crystal & space group & system & functional & remark & result & experiment \\
\hline
ZrTiC & Imma & - & r2SCAN meta-GGA & - & V/N 15 A^3/atom & - \\
Rb$_2$KCrCl$_6$ & Fm$\bar{3}$m & - & HSE06 with independent particles, at long wavelengths & - & HSE06 independent-particle birefringence in the long-wavelength limit 0.000; zero-frequency refractive index n(0) from HSE06 bands in the IPA 1.65 & - \\
Mn$_2$CoGe$_3$ & Cmmm & - & r2SCAN meta-GGA & - & highest magnetic moment on any atom 2.50 μ_B; μ_0M_s 0.00 T; abs((N_↑ − N_↓)/(N_↑ + N_↓)) at E$_F$ 0.00 %; energy of the lowest non-ferromagnetic order relative to the ferromagnetic state -28 meV per magnetic atom & - \\
BaFeN$_2$ & Cmce & - & r2SCAN meta-GGA & - & net magnetization 0.0 Bohr magnetons per atom & - \\
Y3Al2Sn2 & Immm & - & r²SCAN+rVV10 & - & B$_0$ 73 GPa & - \\
MnSb4O12 & P1 & - & r²SCAN+U & - & highest magnetic moment on any atom 2.56 μ_B; μ_0M_s 0.00 T; energy of the lowest non-ferromagnetic order relative to the ferromagnetic state -2 meV per magnetic atom & - \\
rhombohedral Bi2Te3 & R-3m & - & optB86b-vdW & - & density 7.66 g cm⁻³; energy above the lowest-energy combination of other phases -55 meV atom⁻¹ & density 7.7 g/cm³ (tetradymite) \\
NbPSe & Immm & - & r2SCAN meta-GGA & - & B$_0$ 133 GPa & - \\
beta-NaGaO$_2$ & - & - & r2SCAN meta-GGA & - & highest Γ-point phonon frequency without LO–TO splitting 746 cm-1; Raman shift of the strongest line from 120 to 400 cm⁻¹ 153 cm-1; absolute Raman efficiency of the dominant line in the 120–400 cm⁻¹ window 6.4 10⁻⁹ per cm and steradian; integrated intensity of the strongest Raman peak between 120 and 400 cm⁻¹ relative to the whole spectrum 5 %; total Raman scattering efficiency in the 120–400 cm⁻¹ range (excluding LO modes) 16.8 10⁻⁹ per cm and steradian & - \\
MgAl6O10 & Cm & - & r2SCAN meta-GGA & - & formation energy from the elements -3.2 eV atom⁻¹ & - \\
(011) Sc$_4$SiTe$_3$ surface & P2/c & - & r²SCAN+rVV10 & - & vacuum work function 3.4 eV & - \\
LiCu$_2$Se$_2$ & P$\bar{3}$m1 & - & r2SCAN meta-GGA & - & formation energy from the elements -0.6 eV atom⁻¹ & - \\
β-PrZnPO & R$\bar{3}$m & - & HSE06 hybrid DFT & - & density 5.78 g cm⁻³; energy above the lowest-energy combination of other phases -89 meV atom⁻¹ & - \\
Cs$_3$P$_7$ & P4$_1$ & - & an optimally tuned hybrid (PBE-based, with a spin-orbit correction) & - & theoretical E$_g$^dir − E$_g$ (optimally tuned hybrid) 0.04 eV & - \\
Mn$_4$Fe$_2$Ga$_3$ & I4/mmm & double counting: fixed, bands: r2scan, kelvin: 600, wavelength: 5000 & r²SCAN+DMFT at 600 K with a fixed double counting & - & energy gap of the paramagnetic phase in the DMFT optical-response calculation 0.0 eV; DMFT reflectance at 5000 nm 82 %; DMFT-calculated linear absorption coefficient for 5000 nm light 24.8 per μm; ratio of DMFT to DFT optical spectral weight up to 0.5 eV 46 %; solar absorptance α$_s$ of a planar surface (DMFT) 41.6 %; daylight transmittance of a 10 nm film of the metal from dynamical mean-field theory 23 % & - \\
Pb2Ti3O8 & C2/m & - & r2SCAN meta-GGA & - & V/N 14 A^3/atom & - \\
TlLaSe$_2$ & R$\bar{3}$m & - & perturbation theory (r²SCAN) & - & high-frequency dielectric constant used as input to AMSET 7.0 & - \\
Y$_3$AlSe$_6$ & Cmc2$_1$ & - & r2SCAN meta-GGA & - & formation energy from the elements -1.9 eV atom⁻¹ & - \\
KSrCu$_2$Te$_4$ & I4mm & - & r²SCAN+rVV10 & - & formation energy from the elements -0.8 eV atom⁻¹ & - \\
diopside (CaMgSi2O6) & C2/c & - & HSE06 hybrid DFT & - & theoretical energy gap 7.0 eV & - \\
YAl$_3$N$_4$ & Cm & - & r²SCANh & - & formation energy from the elements -1.5 eV atom⁻¹ & - \\
Ti$_3$Se$_4$ & C2/m & - & r2SCAN meta-GGA & the magnetic order is undecided & highest magnetic moment on any atom 0.77 μ_B; μ_0M_s 0.00 T; abs((N_↑ − N_↓)/(N_↑ + N_↓)) at E$_F$ 0.00 % & - \\
SrNb$_8$O$_{14}$ & Pbam & temperature: 600 & r2SCAN meta-GGA & - & phonon thermal conductivity κ$_{ph}$ in the direction where it is highest, from the Boltzmann equation with r2SCAN at 600 K 2.75 W m-1 K-1; lattice contribution to the thermal conductivity at 600 K (directional average, single isotope per element, r2SCAN + BTE) 2.10 W m-1 K-1; r2SCAN BTE 4ph share of heat-carrying phonon scattering at T = 600 K 15.8 %; cutoff MFP giving half of the total lattice thermal conductivity at 600 K by the BTE with the r2SCAN meta-GGA 9.2 nm; a-axis lattice thermal conductivity at 600 K (r2SCAN, phonon BTE) 1.76 W m-1 K-1; κ$_{ph}$(600 K) parallel to b from the Peierls–Boltzmann equation at the r²SCAN level 1.73 W m-1 K-1 & - \\
ScSbS$_3$ & P2$_1$/m & - & r²SCAN+D4 & - & energy per unit area required to peel a layer from the bulk 14.1 meV Å⁻² & - \\